Computed values

optB88-vdW on rev-vdW-DF2 geometries gives an ordered monolayer of the thiol C11H25NS (R-SH → RS* + ½ H2, R = 11-aminoundecyl) on bare (0001)-oriented cobalt surface (molecules packed at 3.81 per nm², 1 to a cell) (remark: not checked against measurements; uncertain by about 0.2 μB) a spin moment of the ferromagnetic slab after coating minus that before of -0.5 μB per molecule.